Computed values

| crystal | space group | case | theory | remark | result | expt. |
|---|---|---|---|---|---|---|
| In_ad on free-standing ML 2H-WSe2 | - | - | HSE06 | such values missed their lab check | donor level (+1/0) above Ev 1.49 eV; donor level (+1/0) below Ec 0.58 eV; Fermi-level position of the +1/0 charge-state transition, with the vacuum level as zero -3.98 eV; acceptor level (0/−1) above Ev 2.30 eV; acceptor level (0/−1) below Ec -0.22 eV; Fermi-level position of the 0/-1 charge-state transition, with the vacuum level as zero -3.18 eV | - |
| monoclinic hafnium(IV) oxide | - | pair made of Cu in an interstitial position and a Si atom occupying a Hf lattice site, global-minimum configuration found for each charge state | DD-r2SCAN | not checked against measurements | triple donor level (+3/+2) above Ev 0.93 eV; pressure dependence of the (+3/+2) level above EV, d(ET − EV)/dP -12 meV/GPa; pressure coefficient of the energy separation from the (+3/+2) level up to the CBM 20 meV/GPa | - |
| gallium monophosphide (GaP) | - | P self-interstitial, global-minimum configuration found for each charge state | HSE06 | not checked against measurements | acceptor level (0/−1) above Ev 1.23 eV; pressure dependence of the (0/-1) level above EV, d(ET − EV)/dP 1 meV/GPa; pressure coefficient of the energy separation from the (0/-1) level up to the CBM -21 meV/GPa | - |
| α-Al2O3 | R-3c | interstitial Na | DD-RSH-CAM | a lower state may be missing; the host's gap may be too wide; this method missed its lab check | donor level (+1/0) above Ev 9.82 eV; donor level (+1/0) below Ec 0.16 eV | - |
| In_i in amorphous SiO2 | - | averaged over the lowest-energy site in each cell | PBEsol on r2SCAN geometries | not checked against measurements; a learned potential made the glass; inside a band | transition level (+3/+1) above Ev -0.17 eV | - |
| hexagonal boron nitride | - | Pb atom occupying a B lattice site | DD-RSH-CAM | spin-orbit coupling matters here, and is left out; this method missed its lab check | donor level (+1/0) above Ev 2.09 eV; donor level (+1/0) below Ec 4.64 eV; acceptor level (0/−1) above Ev 3.01 eV; acceptor level (0/−1) below Ec 3.72 eV | - |
| gallium mononitride (GaN) | - | Ar in an interstitial position | DD-RSH-CAM | the carriers may be the host's own; a lower state may be missing; this method missed its lab check | double donor level (+2/+1) above Ev 0.97 eV; double donor level (+2/+1) below Ec 2.66 eV; donor level (+1/0) above Ev 1.82 eV; donor level (+1/0) below Ec 1.81 eV | - |
| beta-Ga2O3 | C2/m | Ir on Ga's site, on the 4i site with 6 O neighbours at a mean 2.00 Å | G0W0 from r2SCAN + r2SCAN relaxation energies | spin-orbit coupling matters here, and is left out; less sure for a partly filled d or f shell; the host's gap may be too narrow; not converged with the cell's size; not checked against measurements | donor level (+1/0) above Ev 2.66 eV | Ga2O3 (C2/m): defect level below the conduction band = 2.25 eV (single crystal, for Ir, deep donor, Ir3+/Ir4+, Ga(II) site, optical threshold, photoinduced IR absorption) |
| ordered Hf0.5Zr0.5O2 | P-1, No. 2 | W in an interstitial position, alloy with ordered site occupancies | HSE06 | a lower state may be missing; spin-orbit coupling matters here, and is left out; less sure for a partly filled d or f shell; the host's gap may be too narrow; this method missed its lab check | transition level (+5/+4) above Ev 1.88 eV; transition level (+5/+4) below Ec 3.57 eV; transition level (+4/+3) above Ev 2.41 eV; transition level (+4/+3) below Ec 3.04 eV; triple donor level (+3/+2) above Ev 3.17 eV; triple donor level (+3/+2) below Ec 2.28 eV | - |
| rutile TiO2 | P42/mnm | interstitial Ru | DD-RSH-CAM | a lower state may be missing; less sure for a partly filled d or f shell; this method missed its lab check | transition level (+5/+4) above Ev 1.57 eV; transition level (+5/+4) below Ec 2.50 eV; transition level (+4/+3) above Ev 2.17 eV; transition level (+4/+3) below Ec 1.90 eV; triple donor level (+3/+2) above Ev 2.41 eV; triple donor level (+3/+2) below Ec 1.67 eV | - |
| polar orthorhombic zirconium(IV) oxide | - | Ge atom occupying a Zr lattice site | r2SCAN with HSE06 band edges + a polaron self-interaction correction | a charge may not be stable; the host's gap may be too narrow; the carriers probably lie mostly on the host's atoms | donor level (+1/0) above Ev 0.90 eV; donor level (+1/0) below Ec 4.60 eV | - |
| V_Te in free-standing monolayer 2H-MoTe2 | - | - | HSE06 | such values missed their lab check | acceptor level (0/−1) above Ev 1.04 eV; acceptor level (0/−1) below Ec 0.53 eV; Fermi-level position of the 0/-1 charge-state transition, with the vacuum level as zero -4.18 eV | - |
| elemental silicon (Si) | - | substitutional Cl dopant, global-minimum configuration found for each charge state | r²SCAN | the spin is unsure | donor level (+1/0) above Ev 0.47 eV; pressure dependence of the (+1/0) level above EV, d(ET − EV)/dP 8 meV/GPa; pressure coefficient of the energy separation from the (+1/0) level up to the CBM -25 meV/GPa | - |
| α-quartz silicon(IV) oxide | P3221, No. 154 | As atom occupying an O lattice site | G0W0 from r2SCAN + r2SCAN relaxation energies | the host's gap may be too narrow; not converged with the cell's size; not checked against measurements | donor level (+1/0) above Ev 3.57 eV; acceptor level (0/−1) above Ev 6.41 eV | - |
| zinc monoselenide (ZnSe) | - | Y atom occupying a Zn lattice site | r2SCAN with HSE06 band edges + a hydrogenic model with r2SCAN's band mass | the host's gap may be too narrow; this method missed its lab check | donor level (+1/0) above Ev 2.40 eV; donor level (+1/0) below Ec 0.02 eV | - |
| ordered In0.125Al0.875N | Cm, No. 8 | Zn atom occupying an Al lattice site, ordered compound, not a random alloy, Wyckoff site 4b, 4 × N at d_avg = 1.90 Å | HSE06 | the host's gap may be too narrow; not checked against measurements | acceptor level (0/−1) above Ev 0.89 eV; acceptor level (0/−1) below Ec 3.66 eV | - |
| interstitial Al in amorphous SiBCN containing 8% H | - | averaged over the lowest-energy site in each cell | r²SCAN | not checked against measurements; the glass is a bond-switching model; the guest binds to a flaw of the glass in some cells; a charge between them is left out, as it didn't stay on the guest; inside a band | transition level (+3/+1) above Ev -0.04 eV | - |
| 4H-carborundum | - | Ta in an interstitial position | HSE06 | a lower state may be missing; spin-orbit coupling matters here, and is left out; less sure for a partly filled d or f shell; a charge may not be stable; the host's gap may be too narrow; this method missed its lab check | transition level (+4/+3) above Ev 0.26 eV; transition level (+4/+3) below Ec 2.88 eV | - |
| Al-for-S substitution in a freestanding 2H-phase MoS2 monolayer | - | - | HSE06 | such values missed their lab check | donor level (+1/0) above Ev 0.39 eV; donor level (+1/0) below Ec 1.84 eV; Fermi-level position of the +1/0 charge-state transition, with the vacuum level as zero -5.99 eV; acceptor level (0/−1) above Ev 1.56 eV; acceptor level (0/−1) below Ec 0.66 eV; Fermi-level position of the 0/-1 charge-state transition, with the vacuum level as zero -4.81 eV | - |
| rutile tin(IV) oxide | - | B atom occupying a Sn lattice site | HSE06 | the host's gap may be too narrow; not checked against measurements | triple donor level (+3/+2) above Ev 0.64 eV; triple donor level (+3/+2) below Ec 2.23 eV; transition level (+2/0) above Ev 1.22 eV; transition level (+2/0) below Ec 1.64 eV; acceptor level (0/−1) above Ev 1.41 eV; acceptor level (0/−1) below Ec 1.46 eV | - |
| an extra Ru atom in amorphous GeSe2 | - | mean over cells' lowest sites | PBEsol on r2SCAN geometries | not checked against measurements; a learned potential made the glass; the guest binds to a flaw of the glass in some cells; an electronic state is unsure; this method may prefer other sites; inside a band | acceptor level (0/−1) above Ev 0.99 eV | - |
| β-trisilicon tetranitride | P63/m, No. 176 | Sb atom occupying a Si lattice site, M_tot = 1 μ_B at q = 0, M_tot = 0 μ_B at q = -1, metastable state at q = 0 | DD-r2SCAN | it has rearranged away from the named sites; one charge is never the lowest (negative U) | acceptor level (0/−1) above Ev 2.35 eV; acceptor level (0/−1) below Ec 4.60 eV | - |
| indium monoantimonide (InSb) | - | Ti atom occupying an In lattice site | r2SCAN+rVV10 with HSE06 band edges | an unsure finite-size correction; spin-orbit coupling matters here, and is left out; less sure for a partly filled d or f shell; this method missed its lab check | donor level (+1/0) above Ev 0.27 eV; donor level (+1/0) below Ec 0.09 eV | - |
| Ge_i in amorphous SiO2 | - | averaged over the lowest-energy site in each cell | PBEsol on r2SCAN geometries | not checked against measurements; a learned potential made the glass; charge or spin leaves the guest in some cells; inside a band | triple donor level (+3/+2) above Ev -1.54 eV | - |